Formula & Space group & Case & Functional & Remark & ¹¹⁹Sn isotropic hyperfine parameter [MHz] & Anisotropic part (A∥ − a)/2 of the ¹¹⁹Sn hyperfine interaction [MHz] \\
\hline
rutile tin dioxide & P42/mnm & Sb-Ga pair (Sb_Sn–Ga_Sn), charge +1, spin 1/2, about Cs symmetry, nucleus: Sn with 6 O at 2.05 to 2.09 Å, 4.72 Å from the atom with the most spin, mean of 2 alike & HSE06 hybrid DFT & the isotropic part lacks core polarization & 18.8 & -1.07 \\